First-principles data

Compound & Space group & Theory & Calculated lowest direct bandgap [eV] \\
\hline
In3GaSe3S & Cm & r²SCAN+D3(BJ) & 1.017 \\